Simulation summary

Calculations on ordered Ge0.25Si0.75O2 (space group C2, monoclinic) (-2.4% biaxial strain in the (001) plane) with rigid-ion Morse (force field) yield a strain energy of 2.537 meV atom⁻¹ and an avg. in-plane stress (+ = tension) of -1.285 GPa.

With PET-MAD-S 1.6 (machine-learned potential), we obtain for a free-standing 2D crystal of scandium sesquitelluride (Sc2Te3) (+2% uniaxial strain along a shortest lattice vector, other dimensions held) a strain energy of 2.622 meV atom⁻¹ and a σ2D (uniaxial, tensile positive) of 1.376 N/m.

With PET-MAD-S 1.6 (machine-learned potential), we obtain for RuWO4 (space group Cmmm, orthorhombic) (+2% biaxial strain in the (010) plane, other dimensions held) a strain energy of 15.59 meV atom⁻¹ and an avg. in-plane stress (+ = tension) of 10.93 GPa.

Calculations on Sn2Si3Ge5 (space group Imm2) (+3% uniaxial strain along [010], other dimensions held) with DFT (r2SCAN) yield a strain energy of 9.006 meV atom⁻¹ and an axial stress under uniaxial loading (tensile positive) of 4.068 GPa.

With optB88-vdW, we obtain for PtSn2S3Se3 (space group Cm, monoclinic) (+2.4% biaxial strain in the (001) plane) a strain energy of 10.27 meV atom⁻¹ and an avg. in-plane stress (+ = tension) of 2.812 GPa.

Calculations on PdPtTe2Se2 (space group P3m1, trigonal) (+3% uniaxial strain along [11-20], other dimensions held) with PET-MAD-S 1.6 (machine-learned potential) yield a strain energy of 7.845 meV atom⁻¹ and an axial stress under uniaxial loading (tensile positive) of 3.554 GPa.

With DFT-PBE, we obtain for quartz (silicon(IV) oxide) (space group P3_221, trigonal) (+0.5% biaxial strain in the (0001) plane) a strain energy of 0.186 meV atom⁻¹ and an avg. in-plane stress (+ = tension) of 0.447 GPa.

With rigid-ion Morse (force field), we obtain for BaSrZr2O6 (space group P4/mmm) (+3.6% shear strain between [100] and [001]) a strain energy of 4.479 meV atom⁻¹ and a shear stress of 2.737 GPa.

Calculations on BiBaLi (space group P-62m, hexagonal) (+2% uniaxial strain along [0001], other dimensions held) with PBE+D3 yield a strain energy of 2.364 meV atom⁻¹ and an axial stress under uniaxial loading (tensile positive) of 1.093 GPa.

Calculations on ordered Hf0.5Ti0.5O2 (space group Pnc2, orthorhombic) (-2.4% biaxial strain in the (001) plane) with MACE-MPA-0 (machine-learned potential) yield a strain energy of 13.62 meV atom⁻¹ and an avg. in-plane stress (+ = tension) of -7.848 GPa.

Calculations on GaAl3N4 (space group P-4m2) (-3.6% biaxial strain in the (110) plane, other dimensions held) with DFT (r2SCAN) yield a strain energy of 44.08 meV atom⁻¹ and an avg. in-plane stress (+ = tension) of -19.41 GPa.

Calculations on CuTaS3 (space group Pnma) (+1% biaxial strain in the (001) plane) with MACE-MPA-0 (machine-learned potential) yield a strain energy of 1.209 meV atom⁻¹ and an avg. in-plane stress (+ = tension) of 0.939 GPa.